Simulation summary

## Ba3YTe4 (P2/c)
r²SCAN+rVV10 results
number of 5p electrons per barium atom in filled states: 6.0
Ba 5p-band center vs. EF (occupied states): -14.68 eV
number of 4d electrons per yttrium atom in filled states: 2.0
number of 5s electrons per tellurium atom in filled states: 1.8
Te 5s-band center vs. EF (occupied states): -11.86 eV
number of 5p electrons per tellurium atom in filled states: 5.2

## monoclinic Zr2Ti3Sn4 (P21/c)
r2SCAN meta-GGA results
number of 5p electrons per tin atom in filled states: 3.0
Sn 5p-band center vs. EF (occupied states): -2.86 eV

## tetragonal MgIr4Si6 (I-42m)
r2SCAN meta-GGA results
number of 5d electrons per iridium atom in filled states: 8.1
Ir 5d-band center vs. EF (occupied states): -4.22 eV
number of 3p electrons per silicon atom in filled states: 2.7
Si 3p-band center vs. EF (occupied states): -4.50 eV

## Sc12TiIn3 (P4/mmm)
r2SCAN meta-GGA results
number of 5p electrons per indium atom in filled states: 2.9
In 5p-band center vs. EF (occupied states): -1.90 eV

## SrLaAuO3 (Cmcm)
r2SCAN meta-GGA results
number of 2p electrons per oxygen atom in filled states: 5.0
centroid of the occupied O 2p PDOS (E_VBM = 0): -1.85 eV

## monoclinic La2Co2Ge2C (C2/m)
r2SCAN meta-GGA results
number of 5d electrons per lanthanum atom in filled states: 2.1
number of 4f electrons per lanthanum atom in filled states: 0.2
La 4f-band center vs. EF (occupied states): -1.96 eV
number of 3d electrons per cobalt atom in filled states: 7.8
Co 3d-band center vs. EF (occupied states): -2.39 eV
number of 4s electrons per germanium atom in filled states: 1.4

## monoclinic PbZr(PO4)2 (C2/m)
r2SCAN meta-GGA results
number of 6s electrons per lead atom in filled states: 2.0
centroid of the occupied Pb 6s PDOS (E_VBM = 0): -4.92 eV
number of 6p electrons per lead atom in filled states: 0.7
centroid of the occupied Pb 6p PDOS (E_VBM = 0): -3.22 eV
number of 4d electrons per zirconium atom in filled states: 1.7
centroid of the occupied Zr 4d PDOS (E_VBM = 0): -4.10 eV

## tetragonal ScPd5Ge (P4/mmm)
r2SCAN meta-GGA results
number of 4p electrons per germanium atom in filled states: 2.8
Ge 4p-band center vs. EF (occupied states): -3.93 eV

## orthorhombic Ce2HfNbN5 (Cmc21)
r2SCAN meta-GGA results
number of 4d electrons per niobium atom in filled states: 2.9
Nb 4d-band center vs. EF (occupied states): -5.07 eV
number of 2p electrons per nitrogen atom in filled states: 4.0
N 2p-band center vs. EF (occupied states): -3.92 eV

## rhombohedral CaPd2Al (R-3m)
r2SCAN meta-GGA results
number of 4d electrons per palladium atom in filled states: 9.5
Pd 4d-band center vs. EF (occupied states): -3.26 eV
number of 3p electrons per aluminum atom in filled states: 2.3
Al 3p-band center vs. EF (occupied states): -2.92 eV

## B2 YMg (Pm-3m)
r2SCAN meta-GGA results
number of 4d electrons per yttrium atom in filled states: 2.4
Y 4d-band center vs. EF (occupied states): -1.06 eV

## TlHgCl3 (Pnma)
r²SCAN+rVV10 results
number of 6s electrons per thallium atom in filled states: 2.0
centroid of the occupied Tl 6s PDOS (E_VBM = 0): -2.93 eV
number of 6p electrons per thallium atom in filled states: 0.8
number of 5d electrons per mercury atom in filled states: 10
centroid of the occupied Hg 5d PDOS (E_VBM = 0): -5.60 eV
number of 3p electrons per chlorine atom in filled states: 5.5

## monoclinic Sr2CmOsO6 (P21/c)
r2SCAN meta-GGA results
number of 2p electrons per oxygen atom in filled states: 5.0
centroid of the occupied O 2p PDOS (E_VBM = 0): -3.56 eV

## Ca3La3Pd4 (Amm2)
r2SCAN meta-GGA results
number of 5d electrons per lanthanum atom in filled states: 2.2
La 5d-band center vs. EF (occupied states): -1.99 eV
number of 4f electrons per lanthanum atom in filled states: 0.1
La 4f-band center vs. EF (occupied states): -2.18 eV
number of 4d electrons per palladium atom in filled states: 9.4
Pd 4d-band center vs. EF (occupied states): -3.24 eV

## triclinic Ca4C3S (P1)
r2SCAN meta-GGA results
number of 2p electrons per carbon atom in filled states: 3.5
number of 3p electrons per sulfur atom in filled states: 5.4
S 3p-band center vs. EF (occupied states): -4.50 eV

## tetragonal Cr3Pt12In (P4/mmm)
r2SCAN meta-GGA results
number of 5p electrons per indium atom in filled states: 2.1
In 5p-band center vs. EF (occupied states): -4.83 eV